{"formula": "(101) face of α-cristobalite (SiO2) bearing 4.9 NH2 groups per square nanometer", "case": "reaction N-H* + RuO4 → N-RuO3(OH)*, lateral cell area 1.63 nm², under 10 Pa of gas", "xc": "transition-state theory on HSE06-D3(BJ)//r2SCAN+rVV10", "remark": "r2SCAN+rVV10 missed its lab check on sticking probabilities; its electronic state is in doubt; the slab has a lower form; the surface is metastable, as it has a lower form", "Arrhenius activation energy of the reaction from the adsorbed state (250 °C) [eV]": 1.37, "log10 of the rate constant of the reaction from the adsorbed state in s⁻¹ (250 °C)": -0.8, "log10 of the reverse rate constant in s⁻¹ (250 °C)": 8.2, "log10 of the forward rate per site in s⁻¹, ignoring the reverse reaction (250 °C)": -8.9}